Q: What does r²SCAN give for the (10-10) surface of Mg5NbRh6 (P-3m1)?
A: The surface energy is 1.96 J/m2.

Q: What does r²SCAN give for K2Nb3Se6(0001) (R32)?
A: The surface energy is 0.36 J/m2.

Task: estimate the r2SCAN+rVV10 result for ZnInAlS4(211) (I-4).
Answer: surface energy 0.79 J/m2

Task: estimate the r²SCAN result for the (001) surface of marcasite-type FeP2 (Pnnm) (no spin).
Answer: surface energy 2.00 J/m2

Q: What does r²SCAN give for the (0001) surface of BaAl2Sb2O7 (R32) (remark: may be polar)?
A: The surface energy is 1.80 J/m2.

Task: estimate the r²SCAN result for Sc3NiGe3(20-1) (C2/m) (non-spin-polarized).
Answer: surface energy 1.10 J/m2

Q: What does r²SCAN give for the (10-2) surface of CoNi2AlSi5 (C2/c) (no spin)?
A: The surface energy is 1.74 J/m2.

Task: estimate the r²SCAN result for the (10-10) surface of Ta2N (P-31m).
Answer: surface energy 3.00 J/m2

Q: What does r2SCAN+rVV10 give for olivine-type LiScSiO4(010)?
A: The surface energy is 1.30 J/m2.

Task: estimate the r²SCAN result for SrZnIn3(112) (I4mm).
Answer: surface energy 0.63 J/m2

Q: What does r²SCAN give for Ba3FeNb2O9(0001) (P-3m1)?
A: The surface energy is 0.87 J/m2.

Task: estimate the r²SCAN result for PrIn2Sn(221) (P4/mmm).
Answer: surface energy 0.72 J/m2

Task: estimate the r²SCAN result for Pd12Cu6Ga(0001) (R-3).
Answer: surface energy 1.45 J/m2

Task: estimate the r²SCAN result for CuCdGaS3(310) (C2221).
Answer: surface energy 0.50 J/m2

Q: What does r²SCAN give for ScCu6Si2(112) (P4/mmm)?
A: The surface energy is 1.46 J/m2.

Q: What does r2SCAN+rVV10 give for Y2Cu2Ag(041) (Cmmm)?
A: The surface energy is 1.31 J/m2.

Q: What does r²SCAN give for NbWMo(001) (Fmm2)?
A: The surface energy is 2.80 J/m2.

Q: What does r²SCAN give for the (001) surface of SrRhPb (C2/m)?
A: The surface energy is 0.55 J/m2.

Q: What does r²SCAN give for InGa2AlO6(20-1) (Cm)?
A: The surface energy is 1.04 J/m2.

Task: estimate the r2SCAN+rVV10 result for α-phosphorus sesquisulfide(111).
Answer: surface energy 0.15 J/m2

Task: estimate the r2SCAN+rVV10 result for the (101) surface of BaLaZnTe3 (Pnma).
Answer: surface energy 0.47 J/m2

Q: What does r2SCAN+rVV10 give for half-Heusler ZrCoBi(331) (non-spin-polarized) (remark: may be polar)?
A: The surface energy is 1.98 J/m2.

Task: estimate the r²SCAN result for the (001) surface of BaPtSi3 (I4mm).
Answer: surface energy 0.96 J/m2

Q: What does r2SCAN+rVV10 give for Tl2ThTe3(101) (P21/m) (remark: perhaps lowered by a distortion)?
A: The surface energy is 0.34 J/m2.

Q: What does r2SCAN+rVV10 give for MgPtIn(101) (Pnma) (remark: perhaps lowered by a distortion)?
A: The surface energy is 1.13 J/m2.

Task: estimate the r2SCAN+rVV10 result for the (10-2) surface of Ba3Sn2S7 (P21/c).
Answer: surface energy 0.56 J/m2

Q: What does r²SCAN give for TiNbC2(101) (C2/m)?
A: The surface energy is 1.64 J/m2.

Task: estimate the r²SCAN result for the (101) surface of Ti5Ga3 (I4/mcm).
Answer: surface energy 1.91 J/m2

Q: What does r²SCAN give for the (123) surface of Cu2MgSnS4 (I-4) (remark: may be polar)?
A: The surface energy is 0.59 J/m2.

Task: estimate the r²SCAN result for Sr3Ga2O6(10-11) (R-3m).
Answer: surface energy 0.94 J/m2

Task: estimate the r²SCAN result for the (102) surface of Y4Co3Ga16 (P4/mmm) (no spin).
Answer: surface energy 1.34 J/m2

Task: estimate the r²SCAN result for Sr2SiTe2Se2(11-2) (P21/m).
Answer: surface energy 0.32 J/m2